DFT results

1. amorphous Si3N4 with 4.3×10¹⁴ cm⁻² NH2 and 4.3×10¹⁴ cm⁻² NH, reaction N-H* + Si2H6 → N-SiH3* + SiH4, 1.16 nm² periodic slab model: r2SCAN+rVV10 (remark: not checked against measurements; its edge-sharing tetrahedra may be unusually reactive; one patch of a glass that a learned potential made; the slab has a lower form) reaction energy (from the separated reactants to the adsorbed products) -0.95 eV, reaction energy (from the separated reactants to the separated products) -0.71 eV, desorption energy of the gaseous product 0.24 eV
2. the intermediate in the aqueous cleavage of the Si-H bond of SiH(SiH3)2-H (a cluster model of silicon) by OH⁻, 6 further explicit waters, etchant at 1 mol/L, associative path; at this point: adduct: ωB97M-V/SMD//B3LYP-D4 Si-H Wiberg bond order (bond to the leaving group) 0.89, intrinsic atomic orbital charge on the central Si 0.54 e, intrinsic atomic orbital charge on the leaving H -0.18 e, Si-O Wiberg bond order (new bond) 0.40
3. gas-phase reaction Zr(NMe2)3(NEtMe) → ZrH(NMe2)3 + MeN=CHMe: transition-state theory on PBE0-D3(BJ) (remark: not checked against measurements; the saddle lies below the separated products) log10 of the high-pressure rate constant in s⁻¹ (200 °C) -5.7, log10 of the high-pressure rate constant in s⁻¹ (300 °C) -2.4, log10 of the high-pressure rate constant in s⁻¹ (400 °C) -0.1
4. zincblende GeSi (F-43m), sodium at an interstitial site (Na_i): DD-RSH-CAM (remark: a lower state may be missing; this method missed its lab check) highest stable charge 1 e, lowest stable charge 0.00 e
5. monoclinic ZrO2 (P21/c), W on Zr's site, in its lowest form at each charge: DFT-HSE06 (remark: not checked against measurements) change in formation energy at a hydrostatic volume change of -1.5% (charge +2, Fermi level at the valence band top) -103 meV, change in formation energy at a hydrostatic volume change of +1.5% (charge +2, Fermi level at the valence band top) 63 meV, change in formation energy at -2% biaxial strain in the (001) plane (charge +2, Fermi level at the valence band top) -464 meV, change in formation energy at +2% biaxial strain in the (001) plane (charge +2, Fermi level at the valence band top) 245 meV, change in formation energy at -1% strain under uniaxial stress along [100] (charge +2, Fermi level at the valence band top) -98 meV, change in formation energy at +1% strain under uniaxial stress along [100] (charge +2, Fermi level at the valence band top) 94 meV
6. (2×2) phase of fcc-site O on Ir(111) at 1/4 ML coverage, surface Ir atom (bonded to 9 Ir, and to O of the adsorbate; 1.2 Å below the adsorbate-free surface's top heavy atom) beside intact adsorbed acetic acid, θ = 0.98 nm⁻²: RPBE ΔSCF on r2SCAN+rVV10 geometries (remark: at best metastable, as a reacted form is lower) core-level Ir 4f7/2 binding energy (from the Fermi level, calibrated to one measured line) 60.52 eV, core-level Ir 4f7/2 binding-energy shift (relative to the substrate's own line) -0.29 eV
7. gas-phase dissociation PCl2(SMe)⁺ → PCl(SMe) + Cl⁺: ωB97M-V//ωB97X-D3(BJ) (remark: not checked against measurements) dissociation energy at 0 K 7.38 eV
8. bare TiN(100), reaction RuO4 → RuO3* + O* at a full inhibitor layer of trimethoxy(phenyl)silane (bound by SiPh(OMe)3 → SiC8H11O2* + CH3O*; 1.1 per nm²), less one molecule per cell,, 1.78 nm² cell, gas at 10 Pa: transition-state theory on rev-vdW-DF2//r2SCAN+rVV10 (remark: not checked against measurements; an unconfirmed saddle; other bonds change too; with estimated vibrations) log10 of the reverse rate constant in s⁻¹ (250 °C) -4.8, log10 of the reaction probability per collision (250 °C) 0.0
9. star-C4 adsorbed on Al/Co-terminated CoAl(110), star-C4: three bare carbon atoms around a fourth: optB88-vdW//rev-vdW-DF2 (remark: the same calculation in rev-vdW-DF2 missed its lab check; the program warned about an electronic state) formation energy (against CH4(g) and H2(g)) 7.99 eV
10. Co_3/CH3–Si(111) (one CH3 on each top-layer Si atom), most stable configuration found, no reaction with the surface: r2SCAN+rVV10 (remark: this method missed its lab check; may include a change of the surface itself; an atom lies within the surface; the flat form isn't level) binding energy per atom against free atoms (positive if bound) 3.25 eV
11. zinc-blende InAs (F-43m), interstitial Si, charge +2, no free-carrier scattering, 1e20 defects/cm³: r2SCAN + T-matrix and Boltzmann transport (remark: this method missed its lab check on dopants that give free carriers; the defect's scattering is probably a little low; the host's gap nearly or wholly closes in this functional) reduction of the lattice thermal conductivity at 300 K 36 %, added thermal resistivity at 300 K 23 m K/kW
12. bare Ru(0001), Si atom (in C6H14NSi; bonded to N, and to 3 Ru of the surface) of reacted SiH3(NiPr2) (split into C6H14NSi (on Ru) and 3 × H (on Ru)), coverage 0.99 per nm²: r2SCAN on r2SCAN+rVV10 geometries (remark: other products may be lower) Bader charge of Si (ground state) 1.48 e, Bader charge of Si (with the core hole, counting its charge) 0.66 e, adsorbate's gain of Bader electrons with the core hole (which overstates the charge transfer) 1.65
13. gas-phase reaction Zr(OMe)3(SH) → Zr(OMe)3 + SH: a collision-limit estimate on PBE0-D3(BJ) (remark: not checked against measurements) log10 of an upper bound on the high-pressure rate constant in s⁻¹ (200 °C) -23.4, log10 of an upper bound on the high-pressure rate constant in s⁻¹ (300 °C) -16.1, log10 of an upper bound on the high-pressure rate constant in s⁻¹ (400 °C) -11.0
14. α-quartz O2Si (P3221), platinum at an interstitial site (Pt_i): DD-RSH-CAM (remark: a lower state may be missing; spin-orbit coupling matters here, and is left out; less sure for a partly filled d or f shell; the host's gap may be too wide; this method missed its lab check) transition level above valence band (+2/+1) 3.38 eV, transition level below conduction band (+2/+1) 7.55 eV, transition level above valence band (+1/0) 6.16 eV, transition level below conduction band (+1/0) 4.77 eV, transition level above valence band (0/-2) 8.59 eV, transition level below conduction band (0/-2) 2.34 eV
15. low-density a-InGaZnO4 (ρ = 5.53 g/cm³), In atom (with a share of the trapped electrons; neighbours O at 2.08, 2.09 and 2.13 Å; nearest metal In at 2.81 Å; 4.34 Å from the defect) at interstitial H (charge -1; as a hydroxyl; nearest metals Zn at 2.3 Å, In at 2.5 Å, In at 2.6 Å, In at 3.0 Å and Ga at 3.5 Å): LAK ΔSCF on r2SCAN geometries (remark: not checked against measurements; a learned potential made the glass; metals trap two of the electrons, and in HSE06 such forms are almost never as stable as charge +1; includes a lasting rearrangement of the glass; without the cell's charged background, about 0.2 eV higher per unit of positive charge) core-level In 3d binding-energy shift (relative to its element's mean in the defect-free film) -0.69 eV
16. Pt2Si (I4/mmm), cleavage on the (100) plane, cut between atomic planes 1.97 Å apart, with Pt and Si outermost on both sides: DFT-r2SCAN rigid separation energy (at a rigid opening of 0.15 Å) 0.144 J/m², rigid separation energy (at a rigid opening of 0.3 Å) 0.483 J/m², rigid separation energy (at a rigid opening of 0.45 Å) 0.911 J/m², rigid separation energy (at a rigid opening of 0.6 Å) 1.348 J/m², rigid separation energy (at a rigid opening of 0.8 Å) 1.864 J/m², rigid separation energy (at a rigid opening of 1.05 Å) 2.371 J/m²
17. amorphous Si28B24N54C8H10 cell representing SiBCN with 8 at.% H, one CH4 molecule, most stable location in one simulation box, center-to-nearest-atom distance in undisturbed glass: 3.09 Å, shortest H···H contact: 2.58 Å: PBE0-D3(BJ) on r2SCAN+rVV10 geometries (remark: not checked against measurements; the glass is a bond-switching model; for the intact gas, which may also react with the glass) solution energy (from the free gas, negative if bound) -0.46 eV
18. amorphous Si2N2O slab bearing NH2 (1.7 nm⁻²), OH (3.4 nm⁻²) and NH (3.4 nm⁻²), reaction N-H* + SiCl4 → N-SiCl3* + HCl, 1.18 nm² periodic slab model: rev-vdW-DF2//r2SCAN+rVV10 (remark: r2SCAN+rVV10 missed its lab check on barriers; its edge-sharing tetrahedra may be unusually reactive; one patch of a glass that a learned potential made; the slab has a lower form) activation barrier (from the adsorbed state) 0.49 eV, transition-state energy (relative to the separated reactants) 0.11 eV
19. Mg-on-Al substitutional defect at a CsCl-type RuAl Σ5 (310)[001] symmetric tilt CSL boundary, with 1.18 solute atoms per square nanometre: DFT-PBEsol (remark: not checked against measurements) segregation energy from the same sort of site in bulk RuAl (negative if bound) (most stable site) -1.05 eV
20. single Ca atom on freestanding pristine monolayer 1T-PtSe2: r2SCAN+rVV10 (remark: this method missed its lab check; may not be converged) energy relative to the free atom (at the transition state for passing through) -0.41 eV, energy relative to bulk Ca (at the transition state for passing through) 1.82 eV
21. gas-phase reaction Zr(iPr)(OMe)3 → Zr(OMe)3 + iPr: a collision-limit estimate on ωB97M-V//PBE0-D3(BJ) (remark: not checked against measurements) log10 of an upper bound on the high-pressure rate constant in s⁻¹ (200 °C) -8.5, log10 of an upper bound on the high-pressure rate constant in s⁻¹ (300 °C) -3.5, log10 of an upper bound on the high-pressure rate constant in s⁻¹ (400 °C) 0.0
22. bare α-Al2O3(0001), C atom (bonded to 3 F and C) of intact adsorbed CF3COOH, coverage 0.73 per nm²: HSE06 ΔSCF on r2SCAN+rVV10 geometries (remark: its lab check passed, but had no case like this; at best metastable, as a reacted form is lower; a bond of the surface opens; less sure, as electrons probably drifted into a level that the hole pulls down) core-level C 1s binding energy (from the vacuum level of the adsorbate-free surface, calibrated to one measured line) 297.91 eV
23. AsGa, oxygen-for-arsenic substitution (O_As), charge state 0, 1 unpaired spin, O displaced from the lattice site: DFT-r2SCAN distance from O to Ga (the 3 nearest Ga among the neighbors of O and of its starting site) 2.00 Å, stretching force constant between O and Ga (the 3 nearest Ga among the neighbors of O and of its starting site) 4.2 eV/Å², distance from O to Ga (the 4th nearest Ga among the neighbors of O and of its starting site) 3.02 Å, stretching force constant between O and Ga (the 4th nearest Ga among the neighbors of O and of its starting site) -0.1 eV/Å²
24. gas-phase reaction GaCl3(NH2Me) → GaCl3 + MeNH2: a collision-limit estimate on ωB97M-V//PBE0-D3(BJ) (remark: not checked against measurements) log10 of an upper bound on the high-pressure rate constant in s⁻¹ (200 °C) 1.9, log10 of an upper bound on the high-pressure rate constant in s⁻¹ (300 °C) 4.7, log10 of an upper bound on the high-pressure rate constant in s⁻¹ (400 °C) 6.7
25. bare W(110) slab, reaction pyrrole → C4H4N* + H* (by C-H scission), 1.13 nm² periodic slab model: r2SCAN+rVV10 (remark: this method missed its lab check on barriers) activation barrier (from the adsorbed state) 0.87 eV, transition-state energy (relative to the separated reactants) -1.87 eV
26. atomic Al on Mo(321): rev-vdW-DF2 net Bader charge on the adsorbate 0.44 e, work function change on adsorption (one adsorbate per 1.11 nm²) 0.02 eV, highest harmonic wavenumber of the adsorbate 265 cm-1
27. amorphous In-Ga-Zn oxide (In:Ga:Zn = 3:1:2), O atom (bonded to 1 In, 1 Ga and 1 Zn; to 1 In, 1 Ga and 2 Zn without the defect; 3.10 Å from the defect) at interstitial H (charge +1; as a hydroxyl; nearest metals In at 2.5 Å, Zn at 2.5 Å, Zn at 2.5 Å, Ga at 2.7 Å and Ga at 3.0 Å): DFT-r2SCAN (remark: such values missed their lab check; a learned potential made the glass) quadrupole coupling C_Q of ¹⁷O 3.84 MHz, field-gradient asymmetry η 0.18
28. In-Ga-Zn oxide (amorphous, 1:4:1 metal atomic ratio), Zn atom (neighbours O at 2.00, 2.01, 2.05, 2.07 and 2.30 Å; H at 1.75 Å; nearest metal Ga at 2.99 Å; 1.75 Å from the defect) at interstitial H (charge 0; as H on metal; nearest metals Zn at 1.7 Å, Ga at 2.1 Å, Ga at 2.6 Å, Ga at 2.7 Å and Ga at 3.1 Å): LAK on r2SCAN geometries (remark: a learned potential made the glass; this form is never the stable one in HSE06) net s spin on the atom (in its PAW sphere) -0.002 electrons, net p spin on the atom (in its PAW sphere) 0.009 electrons, net d spin on the atom (in its PAW sphere) 0.078 electrons
29. P42/nmc-phase HfO2 whose cation sites are 12.5% Gd and whose O sites are 3.12% vacant, the vacancies compensating the dopant, polar-phase (111) in-plane lattice, ε∥ = -2%, this phase in its lowest-energy epitaxial orientation, single quasirandom Hf28Gd4O62 supercell: r2SCAN+rVV10 (remark: this method missed its lab check; the tetragonal cell is distorted, and is tetragonal only on average) mean static permittivity (at fixed strain) 29.2, static permittivity normal to the film (at fixed strain, with its fourfold axis at about 55° to the film's normal) 32.0, lowest principal static permittivity (at fixed strain) 25.0, middle principal static permittivity (at fixed strain) 30.0, highest principal static permittivity (at fixed strain) 32.7
30. a-In-Zn-O (cation ratio In:Zn = 1:3), In atom (bonded to 6 O at 2.05 to 2.57 Å), pristine, quenched model 3: HSE06 on r2SCAN geometries (remark: such values missed their lab check, which had only other elements; a learned potential made the glass) quadrupole coupling C_Q of ¹¹⁵In -313 MHz
31. hydrolysis of the Ge–F bond in [GeF4–F]⁻ by H2O in aqueous solution, neat H₂O, associative path, 3 added explicit H₂O: PBE0-D3(BJ)/SMD//B3LYP-D4 (remark: this method missed its lab check) Gibbs energy barrier at 25 °C (largest rise from the reactants or any minimum reached first) 55.0 kJ/mol, log10 of the Eyring rate per bond in s⁻¹ (25 °C, in pure water) 3.2
32. gaseous N(CH3)3, N2 bath gas at 100 Pa, reactant at 10 Pa: unimolecular rate theory on PBE0-D3(BJ) (remark: the same calculation in ωB97M-V missed its lab check on main-group rates) log10 of an upper bound on the total one-step unimolecular decomposition rate in s⁻¹ (100 °C) -24.4, log10 of an upper bound on the total one-step unimolecular decomposition rate in s⁻¹ (200 °C) -15.1, log10 of an upper bound on the total one-step unimolecular decomposition rate in s⁻¹ (300 °C) -9.0, log10 of an upper bound on the total one-step unimolecular decomposition rate in s⁻¹ (400 °C) -4.9, temperature at which an upper bound on the total one-step unimolecular decomposition rate reaches 0.01 s⁻¹ 495 °C